Compound, Space group, System, Theory, Result
Y2OSe2, -, 2D sheet, HSE06, electron affinity 4.30 eV
InGaAlP3, No. 156, (10-10) in-plane biaxial strain of -1%, PBEsol, "energy relative to the unstrained cell 2.223 meV/atom; mean in-plane stress, positive in tension -1.576 GPa"
ordered Sn0.5Si0.5C, No. 160, -, PBE, calculated band gap 0.00 eV
HfSnSSe3, P3m1, -, PBE, calculated band gap 0.49 eV